We ran PBE+rVV10L on the (100) surface of WMoN2 [Pnnm] (7.3 Å film) and found that its N(E) within ~0.2 eV of E_F is 0.418 states/eV per atom.

When a (010)-oriented surface of MnP-type palladium monosilicide (slab thickness = 6.9 Å) is calculated with DFT (r2SCAN), the N(E) within ~0.2 eV of E_F is 0.352 states/eV per atom.

When a (010)-oriented surface of ordered W0.5Mo0.5 [Cmme, No. 67] (slab thickness = 6.7 Å) is calculated with DFT (r2SCAN), the N(E) within ~0.2 eV of E_F is 0.751 states/eV per atom.

We ran vdW-DF-C09 on a (110)-oriented surface of TiMoN [I4_1md, No. 109] (slab thickness = 4.4 Å) and found that its N(E) within ~0.2 eV of E_F is 1.008 states/eV per atom.

When a sheet of VCrP2Se8 [C2] (1 layer) is calculated with rVV10, the N(E) within ~0.2 eV of E_F is 0.393 states/eV per atom, the spin polarisation near the Fermi level is 72.98 % and the maximum site-projected spin moment is 2.700 μ_B.

When a (110)-oriented surface of HfWTe8 [P422, No. 89] (slab thickness = 14.0 Å) is calculated with DFT (PBE), the N(E) within ~0.2 eV of E_F is 0.347 states/eV per atom.

We ran PBE+D3(BJ) on an ultrathin sheet of WTeSe [Pm, No. 6] (number of layers: 3) (remark: doubtful) and found that its N(E) within ~0.2 eV of E_F is 0.172 states/eV per atom.

We ran DFT-LDA on a (10-10)-oriented surface of titanium [P6/mmm, No. 191] (slab thickness = 5.1 Å) and found that its N(E) within ~0.2 eV of E_F is 1.706 states/eV per atom.

When Ta3Ge2Si4 [C222, No. 21] is calculated with DFT-LDA (remark: doubtful), the N(E) within ~0.2 eV of E_F is 0.354 states/eV per atom.

When LaAl2Ge2 [P-3m1, No. 164] is calculated with DFT (PBEsol), the N(E) within ~0.2 eV of E_F is 0.370 states/eV per atom.

When a (100)-oriented surface of PtNiGeSi [Pmn2_1, No. 31] (slab thickness = 5.4 Å) is calculated with DFT (PBE), the N(E) within ~0.2 eV of E_F is 0.568 states/eV per atom.

When a (100)-oriented surface of Ga3NSb2 [I-4m2, No. 119] (slab thickness = 3.9 Å) is calculated with RPBE (remark: doubtful), the N(E) within ~0.2 eV of E_F is 0.102 states/eV per atom.

We ran DFT (PBEsol) on a (0001)-oriented film of Pt2Ni (~13 Å thick ({111} of the parent cubic lattice), outermost Pt replaced by Ir) and found that its N(E) within ~0.2 eV of E_F is 1.581 states/eV per atom, its spin polarisation near the Fermi level is -8.74 % and its maximum site-projected spin moment is 0.745 μ_B.

We ran vdW-DF-cx on a (11-20)-oriented surface of IrCu [R-3m, No. 166] (slab thickness = 5.3 Å) and found that its N(E) within ~0.2 eV of E_F is 1.196 states/eV per atom.

We ran DFT (r2SCAN) on a (010)-oriented surface of AuCu3Sn4 [C2/m, No. 12] (slab thickness = 6.3 Å) and found that its N(E) within ~0.2 eV of E_F is 0.461 states/eV per atom.

When the (001) surface of Ta2NbGe3Si3 [C2] (20.0 Å film) is calculated with DFT (PBE), the N(E) within ~0.2 eV of E_F is 0.487 states/eV per atom.

We ran DFT-LDA on a (001)-oriented surface of rocksalt zirconium(III) nitride [Fm-3m, No. 225] (slab thickness = 15.9 Å) and found that its N(E) within ~0.2 eV of E_F is 0.335 states/eV per atom.

We ran DFT (PBEsol) on a (001)-oriented surface of Cr2TiS4 [C2/m, No. 12] (slab thickness = 15.8 Å) and found that its N(E) within ~0.2 eV of E_F is 0.638 states/eV per atom, its spin polarisation near the Fermi level is 21.83 % and its maximum site-projected spin moment is 2.397 μ_B.

When a (110)-oriented surface of TlBi [F-43m, No. 216] (slab thickness = 12.4 Å) is calculated with DFT (PBE) (remark: doubtful), the N(E) within ~0.2 eV of E_F is 0.222 states/eV per atom.

We ran DFT (PBEsol) on a (110)-oriented surface of CsCl-type MgRh (slab thickness = 13.1 Å) and found that its N(E) within ~0.2 eV of E_F is 0.774 states/eV per atom.

We ran DFT (PBE) on the (010) surface of PdNiSi2 [Pmn21] (10.7 Å film) and found that its N(E) within ~0.2 eV of E_F is 0.364 states/eV per atom.

When the (100) surface of TiMoGeSi3 [C2] (6.2 Å film) is calculated with DFT (PBEsol), the N(E) within ~0.2 eV of E_F is 0.685 states/eV per atom.

We ran DFT (PBE) on a (100)-oriented surface of TaW [Cmmm, No. 65] (slab thickness = 11.3 Å) and found that its N(E) within ~0.2 eV of E_F is 1.108 states/eV per atom.

When a (101)-oriented surface of PtPb4 [P4/nbm, No. 125] (slab thickness = 4.4 Å) is calculated with DFT (PBEsol), the N(E) within ~0.2 eV of E_F is 0.531 states/eV per atom.

When Ti2AgCu [P4mm, No. 99] is calculated with DFT (PBEsol), the N(E) within ~0.2 eV of E_F is 0.579 states/eV per atom, the avg. Fermi velocity v_F is 3.740 10⁵ m/s, the G_Hill is 61.87 GPa, the isotropic Young's modulus in the Voigt–Reuss–Hill (VRH) scheme is 161.7 GPa, the C11 is 187.1 GPa and the C12 is 111.0 GPa.

We ran DFT-LDA on a (111)-oriented surface of gold (slab thickness = 7.2 Å) and found that its N(E) within ~0.2 eV of E_F is 0.332 states/eV per atom.

We ran BLYP on a (0001)-oriented surface of LuAl3 [P6_3/mmc, No. 194] (slab thickness = 6.9 Å) (remark: doubtful) and found that its N(E) within ~0.2 eV of E_F is 0.482 states/eV per atom.

We ran DFT (PBEsol) on the (0001) surface of WMo3 [R-3m] (3.6 Å film) and found that its N(E) within ~0.2 eV of E_F is 1.467 states/eV per atom.

When a (010)-oriented surface of Ta2VC3 [C2/c, No. 15] (slab thickness = 4.6 Å) is calculated with r²SCAN+rVV10, the N(E) within ~0.2 eV of E_F is 0.499 states/eV per atom.

When a (100)-oriented surface of CoAgSn2 [Pmn2_1, No. 31] (slab thickness = 3.9 Å) is calculated with DFT (r2SCAN), the N(E) within ~0.2 eV of E_F is 0.695 states/eV per atom.

We ran DFT-LDA on MnFeSSe [Pmm2, No. 25] (remark: doubtful) and found that its N(E) within ~0.2 eV of E_F is 0.831 states/eV per atom, its avg. Fermi velocity v_F is 1.768 10⁵ m/s, its spin polarisation near the Fermi level is -35.20 % and its maximum site-projected spin moment is 2.109 μ_B.

We ran revPBE+D3(BJ) on the (110) surface of InTe [Fm-3m] (13.1 Å film) (remark: doubtful) and found that its N(E) within ~0.2 eV of E_F is 0.480 states/eV per atom.